Calculated properties

1. N2H3I3 (P21/m): HSE06+D3 lattice constant a 6.247 Å, unit-cell parameter b 7.504 Å, lattice parameter c 7.268 Å
2. Ti3Pt (Pm-3n), Ir substituting for Pt, 1 in 8: r²SCAN lattice constant a 5.019 Å, average of the 12 shortest interatomic distances from the doping site 2.788 Å, relative change in volume per atom -0.186 %